Calculated properties

We ran r2SCAN+rVV10 on the (11-20) surface of Mo2CrRuN4 (molybdenum chromium ruthenium nitride) (space group P3m1) (slab thickness = 4.2 Å) and found that its mean density of states in a window of roughly ±0.2 eV centred on EF is 0.570 states/eV per atom.
We ran DFT (LDA) on the (110) surface of Mg4ZnIn5 (space group P4/mmm) (4.5 Å film) (remark: doubtful) and found that its mean density of states in a window of roughly ±0.2 eV centred on EF is 0.532 states/eV per atom.
When CdBiSb (cadmium bismuth antimonide) (space group P3m1) is calculated with DFT (r2SCAN), the mean density of states in a window of roughly ±0.2 eV centred on EF is 0.433 states/eV per atom.
When Ti4AlSiC2 (space group P-6m2) is calculated with DFT (PBEsol), the mean density of states in a window of roughly ±0.2 eV centred on EF is 0.384 states/eV per atom, the Voigt–Reuss–Hill shear modulus is 123.9 GPa, the Hill-averaged Young's modulus is 295.2 GPa, the elastic constant C11 is 316.6 GPa, the elastic constant C12 is 71.42 GPa and the elastic constant C13 is 87.93 GPa.
We ran vdW-DF3-opt2 on Co2AsTe2 (space group P63/mmc) and found that its mean density of states in a window of roughly ±0.2 eV centred on EF is 0.516 states/eV per atom.
We ran DFT (PBEsol) on a film with its surfaces parallel to the (11-20) planes of BaAuSn intermetallic (about 12 Å thick, with germanium in place of the outermost tin) and found that its mean density of states in a window of roughly ±0.2 eV centred on EF is 0.635 states/eV per atom.
When Au4Al intermetallic (space group I4/m) is calculated with DFT (r2SCAN), the mean density of states in a window of roughly ±0.2 eV centred on EF is 0.275 states/eV per atom.
When Rh3Pt (space group P63/mmc) is calculated with DFT (PBEsol), the mean density of states in a window of roughly ±0.2 eV centred on EF is 1.835 states/eV per atom.
We ran DFT (PBEsol) on the (100) surface of Ti2VC3 (titanium vanadium carbide) (space group I4/mmm) (slab thickness = 4.5 Å) (remark: doubtful) and found that its mean density of states in a window of roughly ±0.2 eV centred on EF is 0.465 states/eV per atom.
We ran DFT (r2SCAN) on the (11-20) surface of Mo3Ru5 intermetallic (space group P-6m2) (slab thickness = 5.5 Å) and found that its mean density of states in a window of roughly ±0.2 eV centred on EF is 1.081 states/eV per atom.
We ran HISS on the (100) surface of TaNb2Ru5 (space group Pbam) (13.5 Å film) and found that its mean density of states in a window of roughly ±0.2 eV centred on EF is 0.265 states/eV per atom.
When the (010) surface of Ni5Si (nickel silicide) (space group Cmmm) (slab thickness = 10.2 Å) is calculated with DFT (PBEsol), the mean density of states in a window of roughly ±0.2 eV centred on EF is 1.167 states/eV per atom and the maximum local spin moment is 0.213 μB.
When the WTiSiC3(11-20) surface (space group P3m1) (slab thickness = 9.5 Å) is calculated with DFT (r2SCAN), the mean density of states in a window of roughly ±0.2 eV centred on EF is 0.287 states/eV per atom.
When the (11-20) surface of Mg2Pd3Sn3 intermetallic (space group P63/mcm) (slab thickness = 7.9 Å) is calculated with DFT (PBEsol) (remark: doubtful), the mean density of states in a window of roughly ±0.2 eV centred on EF is 0.490 states/eV per atom.
When the (101) surface of VFe2Pt3 intermetallic (space group P4/mmm) (slab thickness = 10.5 Å) is calculated with DFT (r2SCAN) (remark: doubtful), the mean density of states in a window of roughly ±0.2 eV centred on EF is 0.669 states/eV per atom, the spin polarization near the Fermi level is -15.40 % and the maximum local spin moment is 3.422 μB.
When the Ti3SiC(001) surface (space group Pnma) (slab thickness = 11.8 Å) is calculated with N12, the mean density of states in a window of roughly ±0.2 eV centred on EF is 0.906 states/eV per atom.